## ceria (CeO₂) in Fm-3m, No. 225, F_O
DD-RSH-CAM results
distance from the F atom to its nearest neighbour, Ce (charge +1): 2.47 Å
displacement of the F atom from the lattice site (charge +1): 0.00 Å
distance from the F atom to its nearest neighbour, Ce (charge 0): 2.46 Å
displacement of the F atom from the lattice site (charge 0): 0.04 Å